According to r²SCAN, ScC6As in P63mc has a static dielectric constant of 6.3. At the r²SCAN level, MgTi2O5 in C2/c shows a static dielectric constant of 33.2. Experiment gives MgTi2O5 (pseudobrookite type, Cmcm) a static permittivity of 16 (ceramic, 293 K, at 1 MHz). At the HSEsol level, AgAuI2 in Ibam shows a static dielectric constant of 5.8. According to HSE06, LiSc(CN2)2 in #12 has a static dielectric constant of 13.7. At the r²SCANh level, Zn2Ti3O8 in P31c shows a static dielectric constant of 32.2. At the r²SCAN+rVV10 level, MgCd7Te8 (magnesium cadmium telluride) in #216 shows a static dielectric constant of 9.9. At the r²SCAN, with HSE06's ε∞ level, monoclinic Gd2MoO6 shows a static dielectric constant of 17.9. According to r²SCAN+U, LiBa4IrW2O12 in P4/mmm has a static dielectric constant of 24.5. According to r²SCAN+U, with HSE06's ε∞, Fe2TaO5 in P-1 has a static dielectric constant of 46.8. According to r²SCAN, Na2AgAuSe2 (sodium silver gold selenide) in #12 has a static dielectric constant of 7.5. At the r²SCAN level, NaSrCdAlS4 in #7 shows a static dielectric constant of 11.0. At the r²SCAN+rVV10 level, Na3SbSeS3 in R3c shows a static dielectric constant of 10.1.